DFT results

Within r2SCAN+rVV10 on rescaled r2SCAN geometries, hydrogen trapped by the carbon vacancy in TiC (#225) (H next to 6 Ti) (remark: not checked against measurements) is found to have an interstitial H–vacancy binding energy without zero-point correction (positive = attractive) of 1.97 eV and an E_b(H–vacancy) for interstitial H (positive = bound, incl. r²SCAN ZPE) of 2.12 eV.

Within r2SCAN+rVV10 on rescaled r2SCAN geometries, hydrogen trapped by the aluminum vacancy in NiAl (#221) (H next to 2 Ni and 2 Al, one Ni atom moved from its own site to a site of Al) (remark: not checked against measurements; the lone vacancy reconstructs, with one Ni atom moved from its own site to a site of Al) is found to have an interstitial H–vacancy binding energy without zero-point correction (positive = attractive) of 0.71 eV and an E_b(H–vacancy) for interstitial H (positive = bound, incl. r²SCAN ZPE) of 0.70 eV.

Hydrogen trapped by the aluminum vacancy in TiAl (#123) (H next to 4 Ti) was studied in PBEsol on rescaled r2SCAN geometries (remark: not checked against measurements; run without spin, though r2SCAN would give the crystal moments), where its interstitial H–vacancy binding energy without zero-point correction (positive = attractive) equals 0.61 eV and its E_b(H–vacancy) for interstitial H (positive = bound, incl. r²SCAN ZPE) equals 0.61 eV.

Within PBEsol on rescaled r2SCAN geometries, hydrogen trapped by the silicon vacancy in IrSi (#62) (H next to 2 Ir) (remark: not checked against measurements) is found to have an interstitial H–vacancy binding energy without zero-point correction (positive = attractive) of 1.15 eV and an E_b(H–vacancy) for interstitial H (positive = bound, incl. r²SCAN ZPE) of 1.07 eV.

The H–vacancy complex in Ru (#194) (H next to 3 Ru) was studied in r2SCAN+rVV10 on rescaled r2SCAN geometries, where its interstitial H–vacancy binding energy without zero-point correction (positive = attractive) equals 0.52 eV and its E_b(H–vacancy) for interstitial H (positive = bound, incl. r²SCAN ZPE) equals 0.52 eV.

Hydrogen trapped by the tantalum vacancy in TaC (#225) (H next to 1 C) was studied in PBEsol on rescaled r2SCAN geometries (remark: not checked against measurements), where its interstitial H–vacancy binding energy without zero-point correction (positive = attractive) equals 1.89 eV and its E_b(H–vacancy) for interstitial H (positive = bound, incl. r²SCAN ZPE) equals 1.93 eV.

Within r2SCAN+rVV10 on rescaled r2SCAN geometries, hydrogen trapped by the silicon vacancy in Ni3Si (#221) (H next to 3 Ni) (remark: not checked against measurements) is found to have an interstitial H–vacancy binding energy without zero-point correction (positive = attractive) of 0.37 eV and an E_b(H–vacancy) for interstitial H (positive = bound, incl. r²SCAN ZPE) of 0.37 eV.

Hydrogen trapped by the platinum vacancy in PtAl2 (#225) (H next to 2 Al) was studied in RPBE on rescaled r2SCAN geometries (remark: not checked against measurements), where its interstitial H–vacancy binding energy without zero-point correction (positive = attractive) equals 0.56 eV and its E_b(H–vacancy) for interstitial H (positive = bound, incl. r²SCAN ZPE) equals 0.57 eV.

Within r2SCAN, hydrogen trapped by the zirconium vacancy in ZrC (#225) (H next to 5 Zr, host C displaced off the lattice sites) (remark: not checked against measurements; the lone vacancy reconstructs, with host C displaced off the lattice sites) is found to have an interstitial H–vacancy binding energy without zero-point correction (positive = attractive) of 1.75 eV and a binding energy E_b between the vacancy and the H interstitial (zero-point vibrations included, positive if binding is favourable) of 1.90 eV.

The H–vacancy complex in Au (#225) (H next to 3 Au) was studied in r2SCAN, where its interstitial H–vacancy binding energy without zero-point correction (positive = attractive) equals 0.34 eV and its binding energy E_b between the vacancy and the H interstitial (zero-point vibrations included, positive if binding is favourable) equals 0.32 eV.

Hydrogen trapped by the silicon vacancy in Pd2Si (#189) (the lowest of the inequivalent Si sites, H next to 3 Pd) was studied in r2SCAN (remark: not checked against measurements), where its interstitial H–vacancy binding energy without zero-point correction (positive = attractive) equals 0.77 eV and its binding energy E_b between the vacancy and the H interstitial (zero-point vibrations included, positive if binding is favourable) equals 0.76 eV.

Within RPBE on rescaled r2SCAN geometries, hydrogen trapped by the carbon vacancy in WC (#187) (H next to 6 W and 8 C) (remark: not checked against measurements) is found to have an interstitial H–vacancy binding energy without zero-point correction (positive = attractive) of 0.29 eV and an E_b(H–vacancy) for interstitial H (positive = bound, incl. r²SCAN ZPE) of 0.46 eV.

H trapped at a vacancy of N in Nb2N (P-31m) (the lowest of the inequivalent N sites, H next to 6 Nb) was studied in PBEsol on rescaled r2SCAN geometries (remark: not checked against measurements), where its interstitial H–vacancy binding energy without zero-point correction (positive = attractive) equals 0.58 eV and its E_b(H–vacancy) for interstitial H (positive = bound, incl. r²SCAN ZPE) equals 0.57 eV.

H trapped at a vacancy in Ag (Fm-3m) (H next to 5 Ag) was studied in RPBE on rescaled r2SCAN geometries, where its interstitial H–vacancy binding energy without zero-point correction (positive = attractive) equals 0.20 eV and its E_b(H–vacancy) for interstitial H (positive = bound, incl. r²SCAN ZPE) equals 0.19 eV.